Calculated properties

formula  case  functional  remark  result
tetragonal (P42/nmc) ZrO2 with uncompensated O vacancies on 1.56% of the O sites  clamped to the polar phase's (111) plane at +2% biaxial strain, in its own lowest orientation, Zr32O63 cell  DFT-PBEsol  the same calculation in r2SCAN+rVV10 missed its lab check; functionals disagree widely  average low-frequency dielectric constant at constant strain 76.0; static ε^S33 in the film frame, fourfold axis at ~55° to the film normal 33.3; lowest principal low-frequency permittivity at constant strain, electronic plus ionic 19.0; intermediate principal value of the clamped static dielectric tensor 44.1; largest principal static dielectric constant at fixed strain 165.1
polar orthorhombic (Pca21) Hf0.5Zr0.5O2 with Ba on 9.38% of the cation sites and compensating vacancies on 4.69% of the O sites  stress-free, one quasi-random Zr15Hf14Ba3O61 cell  DFT-PBEsol  a more distorted form of the stress-free polar phase is lower  average low-frequency dielectric constant at constant strain 30.0; static dielectric constant for E ∥ a (long axis), clamped cell 24.3; clamped static relative permittivity along b 26.3; static dielectric constant parallel to the polarization axis c at constant strain 39.2
HfO2 with the monoclinic P21/c structure and 12.5% cationic substitution by Sn  stress-free, one quasi-random Hf28Sn4O64 cell  DFT-r2SCAN  -  average low-frequency dielectric constant at constant strain 17.7; lowest principal low-frequency permittivity at constant strain, electronic plus ionic 14.5; intermediate principal value of the clamped static dielectric tensor 18.2; largest principal static dielectric constant at fixed strain 20.3
vacancy-compensated Sr-doped HfO2 (monoclinic, P21/c) with 3.12% Sr on cation sites and 1.56% vacancies on O sites  clamped to the polar phase's (111) plane at -1% biaxial strain, in its own lowest orientation, one quasi-random Hf31SrO63 cell  r2SCAN+rVV10  not checked against measurements; the monoclinic phase is strongly distorted  average low-frequency dielectric constant at constant strain 22.4; static out-of-plane κ at fixed strain, long axis ≈55° and twofold axis ≈55° from the film normal, normal within its acute angle 20.5; average ion-clamped dielectric constant ε∞ 4.51; lowest principal low-frequency permittivity at constant strain, electronic plus ionic 15.4; intermediate principal value of the clamped static dielectric tensor 21.3; largest principal static dielectric constant at fixed strain 30.6
tetragonal (P42/nmc) ZrO2 with La on 6.25% of the cation sites, Gd on 6.25% of the cation sites and compensating vacancies on 3.12% of the O sites  stress-free, one quasi-random Zr28La2Gd2O62 cell  DFT-PBEsol  the same calculation in r2SCAN+rVV10 missed its lab check  average low-frequency dielectric constant at constant strain 37.2; lowest principal low-frequency permittivity at constant strain, electronic plus ionic 26.4; intermediate principal value of the clamped static dielectric tensor 36.8; largest principal static dielectric constant at fixed strain 48.5
polar o-ZrO2 with 6.25% of the cations replaced by Ti  (111) film at -2% biaxial strain, one quasi-random Zr30Ti2O64 cell  DFT-PBEsol  not checked against measurements  average low-frequency dielectric constant at constant strain 26.6; out-of-plane static dielectric constant at fixed strain 28.2; average ion-clamped dielectric constant ε∞ 5.66; static dielectric constant for E ∥ a (long axis), clamped cell 23.0; clamped static relative permittivity along b 28.7; static dielectric constant parallel to the polarization axis c at constant strain 28.1
polar orthorhombic (Pca21) HfO2 with Nd on 6.25% of the cation sites and compensating vacancies on 1.56% of the O sites  (111) film at -2% biaxial strain, one quasi-random Hf30Nd2O63 cell  DFT (LDA)  not checked against measurements  average low-frequency dielectric constant at constant strain 21.5; out-of-plane static dielectric constant at fixed strain 23.3; average ion-clamped dielectric constant ε∞ 5.12; static dielectric constant for E ∥ a (long axis), clamped cell 18.9; clamped static relative permittivity along b 22.6; static dielectric constant parallel to the polarization axis c at constant strain 22.9
P42/nmc-phase ZrO2 whose cation sites are 12.5% Ga and whose O sites are 3.12% vacant, the vacancies compensating the dopant  clamped to the polar phase's (001) plane at -2% biaxial strain, in its own lowest orientation, one quasi-random Zr28Ga4O62 cell  DFT-PBEsol  the same calculation in r2SCAN+rVV10 missed its lab check; the tetragonal cell is distorted, and is tetragonal only on average  average low-frequency dielectric constant at constant strain 30.1; static εr normal to the film (constant strain, C4 axis along the film normal) 25.9; lowest principal low-frequency permittivity at constant strain, electronic plus ionic 25.8; intermediate principal value of the clamped static dielectric tensor 29.7; largest principal static dielectric constant at fixed strain 34.8